At the HSE06-D3(BJ)//r2SCAN+rVV10 level, pyridine adsorbed on hydroxylated monoclinic ZrO₂ (1̄11) surface with a bridging OH density of 4.5 nm⁻² (cell footprint 1.33 nm²) (remark: not checked against measurements; includes a rearrangement of the surface) shows an adsorption energy of the intact molecule, negative when bound of -1.36 eV.